Within DFT-r2SCAN, a germanium dopant on a ruthenium site in Ru2B3 (space group P63/mmc, No. 194) (1 in 16) is found to have a DOS near E_F (about ±0.4 eV) of 0.242 states/eV per atom.
A sheet of SiSe2 (space group P-4m2) (2 layers) was studied in HSE06+D3, where its theoretical electronic band gap equals 2.0 eV. As measured, bulk SiSe2 (phase not stated) has a band gap of 2.4 eV.